DFT results

formula; symmetry; theory; total magnetic moment per atom [μ_B/atom]
Y2CrN; No. 166; HSE12s; 0.82